First-principles data

At the r2SCAN molecular dynamics level, the recoil ejection of MgF from the surface of fluorinated MgO(111), with 13.1 bridging F per nm² (kick along the outward normal to the group MgF as a whole with ligands that it shared with its neighbours, which has 3 Mg-O, 2 Mg-F and 2 F-Mg bonds to the surface and whose Mg lies 0.96 Å below the highest atom, 0.91 nm² cell at 0 K, one trajectory after a recoil of 14.01 eV) shows a greatest force pulling the MgF back of 4.25 eV/Å, a rise of the MgF at the greatest force of 0.630 Å, an angle of its flight from the normal (as the MgF comes clear) of 29 degrees, a kinetic energy of its lateral motion (as the MgF comes clear) of 0.42 eV, a kinetic energy of its rotation and vibration (as the MgF comes clear) of 0.91 eV and a kinetic energy of the slab (as the MgF comes clear) of 1.27 eV.